## InGaNSb in R3m
r2SCAN results
density of states within about 0.4 eV of the Fermi energy: 0.184 states/eV per atom

## nickel disilicide in Fm3̄m, cubic, Zn_Ni, x_Zn = 25%
RPBE results
density of states within about 0.4 eV of the Fermi energy: 0.412 states/eV per atom

## PtCu in P3m1, Co substituting for Cu (site 2 of 3), 8.33% Co
LDA results
density of states within about 0.4 eV of the Fermi energy: 0.712 states/eV per atom
spin polarisation in the vicinity of the Fermi level: -19.84 %
total magnetic moment per cell: 1.823 μB
largest on-site spin moment: 1.467 μB

## Ti₂Ta₃Nb₂C₇ in R3m, rhombohedral, B_C (site 3 of 7), x_B = 14.3%
PBE results
density of states within about 0.4 eV of the Fermi energy: 0.309 states/eV per atom

## CaSiGe in R3m, rhombohedral, Sb_Ge, x_Sb = 25%
LDA results
density of states within about 0.4 eV of the Fermi energy: 0.348 states/eV per atom

## NaLiAu₂Ge₂ in Imm2, orthorhombic, V_Na⁰, 24-site supercell
PBE results
density of states within about 0.4 eV of the Fermi energy: 0.318 states/eV per atom

## W₃MoB₈ in P3m1, trigonal, V_B⁰ (site 8 of 8), 48-site supercell
PBEsol results
density of states within about 0.4 eV of the Fermi energy: 0.281 states/eV per atom

## Ac₃In in P6₃/mmc, hexagonal
r2SCAN results
density of states within about 0.4 eV of the Fermi energy: 1.070 states/eV per atom

## Pd5AuAl9 in P31m, middle pair
MS2 results
density of states within about 0.4 eV of the Fermi energy: 0.221 states/eV per atom

## TiSeTe in P6̄m2, hexagonal
optB88-vdW results
density of states within about 0.4 eV of the Fermi energy: 0.662 states/eV per atom

## Ti₂HfCN₂ in I4/mmm, tetragonal, substitutional vanadium impurity at the Ti site, 1-in-10 replacement
PBE results
density of states within about 0.4 eV of the Fermi energy: 0.374 states/eV per atom
spin polarisation in the vicinity of the Fermi level: 2.38 %
total magnetic moment per cell: 0.810 μB
largest on-site spin moment: 0.860 μB

## Li2Si in R-3m, neutral Si vacancy, 24-atom cell
PBE results
density of states within about 0.4 eV of the Fermi energy: 0.265 states/eV per atom